Pb2Bi2S5 (P-3m1), P-3m1 order with 0% unlike pairs; r2SCAN+rVV10; density of states within about 0.4 eV of the Fermi level 0.426 states/eV per atom
LuCoAl4 (Cmcm), cell parameters taken from LaCoAl4; PBEsol; density of states within about 0.4 eV of the Fermi level 0.409 states/eV per atom
ordered In2Se0.5S0.5 (R-3m); r2SCAN+SOC; density of states within about 0.4 eV of the Fermi level 0.312 states/eV per atom
Ni8PdAuSn2 (P-1); SOGGA; density of states within about 0.4 eV of the Fermi level 1.300 states/eV per atom
Ta3ReS6Se2 (Imm2), -1.5% biaxial strain parallel to (010); mTASK; density of states within about 0.4 eV of the Fermi level 0.298 states/eV per atom
Ti4SnSe6Te4 (P3m1), cell parameters taken from Hf4SnSe6Te4; HSE06; density of states within about 0.4 eV of the Fermi level 0.239 states/eV per atom
Pt5Cu7 (Cm); vdW-DF-C09; density of states within about 0.4 eV of the Fermi level 0.632 states/eV per atom
Mn5NiCo6 (Cmmm); r²SCAN; density of states within about 0.4 eV of the Fermi level 0.909 states/eV per atom; spin polarisation near the Fermi level -1.88 %; largest spin moment on one atom 3.297 μB
HfZr6In (Cmmm), P4/mmm order; N12; density of states within about 0.4 eV of the Fermi level 1.251 states/eV per atom
ZrSc5Ru8In2 (P2/m); PBEsol; density of states within about 0.4 eV of the Fermi level 0.818 states/eV per atom; shear modulus (Hill average) 72.26 GPa; Young's modulus (Hill average) 189.9 GPa; Poisson's ratio (Hill average) 0.314; longitudinal speed of sound in a polycrystal 5.517 km/s; transverse speed of sound in a polycrystal 2.873 km/s
SbSeBr (antimony selenobromide) (P3m1), ordered, space group P3m1, 12% unlike pairs; LDA; density of states within about 0.4 eV of the Fermi level 0.394 states/eV per atom
Cr6FeCoB4 (Amm2), -0.8% biaxial strain parallel to (001); N12; density of states within about 0.4 eV of the Fermi level 0.806 states/eV per atom
WTiCo8Al2 (P3m1); HISS; density of states within about 0.4 eV of the Fermi level 0.348 states/eV per atom; spin polarisation near the Fermi level -6.88 %; largest spin moment on one atom 1.949 μB
Zr3Ni4Ge2Si2 (Immm), +2% biaxial strain parallel to (010); r²SCAN; density of states within about 0.4 eV of the Fermi level 0.391 states/eV per atom; energy relative to the unstrained cell 11.88 meV/atom; mean in-plane stress, positive in tension 6.232 GPa
PbAs (C2/m); SCAN+rVV10; density of states within about 0.4 eV of the Fermi level 0.195 states/eV per atom
La6Sn3O2 (I4/mmm), biaxially strained by +2.4% in the (001) plane, cell otherwise fixed; BEEF-vdW; density of states within about 0.4 eV of the Fermi level 0.669 states/eV per atom; energy relative to the unstrained cell 12.91 meV/atom; mean in-plane stress, positive in tension 2.787 GPa
La18Ir3CoNi2 (P-1), at 6 GPa; HSE06; density of states within about 0.4 eV of the Fermi level 0.806 states/eV per atom
ZrPt5Co2 (I4/mmm), opposite spins on successive (001) layers; r²SCAN; density of states within about 0.4 eV of the Fermi level 0.728 states/eV per atom; largest spin moment on one atom 2.235 μB; energy relative to the ferromagnetic start 22.23 meV per Co atom
V6AlSn (P-3); r2SCAN+D3(BJ)-ATM; density of states within about 0.4 eV of the Fermi level 1.215 states/eV per atom; energy relative to the Pm-3 order -19.43 meV/atom
Al8SiCN4S2 (Amm2), -4.5% axial strain along [100] at fixed cross-section; HSE06; density of states within about 0.4 eV of the Fermi level 0.061 states/eV per atom
MnFePtNi (Imm2); PBEsol; density of states within about 0.4 eV of the Fermi level 1.297 states/eV per atom; shear modulus (Hill average) 100.1 GPa; Young's modulus (Hill average) 253.5 GPa; largest spin moment on one atom 2.718 μB; Poisson's ratio (Hill average) 0.266; longitudinal speed of sound in a polycrystal 5.005 km/s
Fe3CoPtNi7 (Pmmm); v2-sregTM; density of states within about 0.4 eV of the Fermi level 0.720 states/eV per atom; spin polarisation near the Fermi level -55.90 %; largest spin moment on one atom 2.972 μB
VMo2PtS8 (P2/m), cell parameters taken from VMo2PtSe8; r2SCAN+rVV10; density of states within about 0.4 eV of the Fermi level 0.491 states/eV per atom; spin polarisation near the Fermi level 31.34 %; largest spin moment on one atom 1.320 μB
MoWIr6Ge8 (R3), at 16 GPa; r²SCAN; density of states within about 0.4 eV of the Fermi level 0.479 states/eV per atom